First-principles data

Q: What does r²SCAN+D3(BJ)-ATM give for ordered Cs$_{1.5}$Na$_{0.5}$Mo$_{0.5}$W$_{0.5}$O$_{4}$ (P3m1) (-0.5% (0001) biaxial strain)?
A: The orientationally averaged electronic relative permittivity ε$_{r}$,∞ is 2.739, the orientationally averaged refractive index in the long-wavelength limit is 1.655 and the double refraction (n$_{e}$ − n$_{o}$) is 0.031.

Task: estimate the DSH result for ZnSnCl6 (R-3).
Answer: calculated energy band gap 4.23 eV

Q: What does PBEsol+SOC give for SrAl$_{2}$S$_{4}$ (I422)?
A: The bulk modulus B$_{0}$ is 40 GPa.

Task: estimate the r²SCAN+SOC result for Ac$_{2}$SH$_{4}$ (R$\bar{3}$m) (remark: doubtful).
Answer: electron effective mass m* 0.69 m_0

Q: What does SCAN give for La$_{2}$CdCuSi$_{2}$ (P$\bar{6}$m2)?
A: The cell volume per atom is 23.2 Å³ per atom.

Q: What does PBEsol give for ZnTl$_{2}$SnP$_{4}$ (I$\bar{4}$2m)?
A: The ΔE$_{f}$ is 0.02 eV per atom.

Task: estimate the HSE06 result for LaPtAlSi2 (I4mm).
Answer: cell volume per atom 18.9 Å³ per atom

Q: What does optPBE-vdW give for MgZnTe2 (P3m1)?
A: The calculated smallest direct gap is 1.185 eV.